DFT results

compound; system; theory; remark; ΔE_vac relative to the adsorbate-free surface [eV]
Ge(100)-(2×1), with one SH and one H on each dimer, and every SH on the same side of the row; adsorbed product of the step S-H* + TiCl4 → S-TiCl3* + HCl, coverage 0.78 per nm²; r2SCAN on r2SCAN+rVV10 geometries; the product may have lower forms; 0.16
α-cristobalite SiO2(101) with 4.9 single silanols per nm²; intact adsorbed SiH3(NEt2), coverage 0.61 per nm²; r2SCAN on r2SCAN+rVV10 geometries; -; -0.40